HSE06 run on SrCaMg₃₀O₃₂ (space group P4/mmm, #123) finished: calculated energy gap = 6.2 eV
r2SCAN run on Mn₅S₆ (space group C2/m, #12) finished: calculated energy gap = 0.0 eV
HSE06 run on BiNiTaO₆ (space group P4₂nm, #102) finished: calculated energy gap = 2.6 eV
HSE06 run on Cs₂Rb₂BeSb₂ (space group R3̄m, #166) finished: calculated energy gap = 1.5 eV